Au3CaY2 (P4/mmm); PET-OMat-S (machine-learned potential) (remark: without LO-TO splitting); top optical phonon 172 cm⁻¹
AsBeLi (P6_3mc); DFT-PBEsol (remark: without LO-TO splitting); top optical phonon 508 cm⁻¹